We ran optB88-vdW on the point defect Zr_{In} (site 2 of 2) in monoclinic indium vanadate (C2/m) (1 out of 4) and found that its calculated widest gap near the Fermi level is 2.587 eV and its calculated gap between filled and empty levels is 0.019 eV. We ran hybrid DFT (HSE06) on the point defect Pb_{Al} in ScIn2AlN4 (R3m) (1 out of 4) and found that its calculated widest gap near the Fermi level is 1.160 eV and its calculated gap between filled and empty levels is 0.000 eV.